Calculated properties

Within DFT (LDA), Hf<sub>3</sub>Nb<sub>3</sub>CrN<sub>7</sub> in Cm, No. 8 (ε<sub>biax</sub> = +0.75% in the (010) plane) is found to have a computed bandgap energy of 0.0 eV.

Within DFT-PBEsol, Nb<sub>2</sub>CN in R-3m, No. 166 (ε<sub>biax</sub> = -0.5% in the (10-10) plane) is found to have an a-axis length of 3.130 Å, a unit-cell parameter c of 15.27 Å, a volumetric mass density of 8.182 g/cc, a nearest-neighbor distance averaged over all atoms of 2.181 Å, a shortest C nearest-neighbour distance of 2.157 Å and a d<sub>max</sub> from C to its first coordination shell of 2.162 Å.

MnFeCo<sub>2</sub>Pt<sub>2</sub>Ni<sub>2</sub> in P4/mmm, No. 123 (ε<sub>biax</sub> = -1.2% in the (001) plane) was studied in DFT-r2SCAN, where its average DOS within approximately ±0.4 eV of the Fermi level equals 0.706 states/eV per atom, its spin polarization near E<sub>F</sub> equals -48.34 % and its largest atomic spin magnetic moment equals 3.646 Bohr magnetons.

rutile hafnium oxide was studied in DFT-PBEsol (remark: doubtful), where its static relative permittivity equals 26. In the lab, HfO2 (phase not stated) shows a static permittivity of 25 (bulk value).